Simulation summary

Crystal; System; Functional; Remark; Peak cross-section of the O K-edge absorption (1st of 3 peaks) [Mb]; Peak cross-section of the O K-edge absorption (2nd of 3 peaks) [Mb]; Peak cross-section of the O K-edge absorption (3rd of 3 peaks) [Mb]
InGaZnO4 (amorphous, quench rate = 3 K/ps); O atom (neighbours Ga at 1.83 Å (which has 4 O), Ga at 1.85 Å (4 O), Zn at 1.97 Å (4 O)), defect-free quenched configuration #3, spectral broadening 1 eV, measured ZnO peak used as the energy calibration standard; r2SCAN with a full core hole; "not checked against measurements; a learned potential made the glass"; 1.37; 0.88; 0.41